First-principles data

We ran rev-vdW-DF2 on a 2D slab of PdPt₂Se₆ (P-31m) (1 layer) and found that its ionization energy is 5.8 eV.
We ran HSE06 hybrid DFT on SnTe₅(100) surface (P2/m) (5.5 Å film) and found that its ionization energy is 5.8 eV.
When GeSi₂(001) surface (I4₁/amd) (12.4 Å film, hydrogen-capped) is calculated with r2SCAN meta-GGA, the ionization energy is 5.0 eV.
We ran vdW-DF3-opt2 on a 2D slab of AsP (remark: doubtful) and found that its ionization energy is 6.3 eV.
We ran r2SCAN meta-GGA on GaRbP(010) surface (C2/m) (9.9 Å film) and found that its ionization energy is 2.4 eV.
When NiRuTi₂Sb₂(110) surface (I-42d) (10.6 Å film) is calculated with TASK, the ionization energy is 3.9 eV.
We ran MS-PBEl on UPO₄Cl(001) surface (Cmcm) (7.0 Å film) and found that its ionization energy is 4.9 eV.
We ran r2SCAN meta-GGA on CmCl₃(0001) surface (P6₃/m) (6.2 Å film) and found that its ionization energy is 7.1 eV.
When K₅H₃F₂(010) surface (C2/m) (7.7 Å film) is calculated with r2SCAN meta-GGA, the ionization energy is 3.6 eV.
We ran SCAN+rVV10 on a 2D slab of CdPbI₄ (C2/m) (2 layers) and found that its ionization energy is 6.4 eV.
We ran r2SCAN meta-GGA on the (001) surface of Pb2RuBiO6 (P21/c) (8.3 Å film) (remark: not the ground state) and found that its ionization energy is 4.5 eV.
We ran r2SCAN meta-GGA on ordered Mg₀.₅Cd₀.₅S₀.₅Se₀.₅(110) surface (P4/mmm) (8.2 Å film) and found that its ionization energy is 5.0 eV.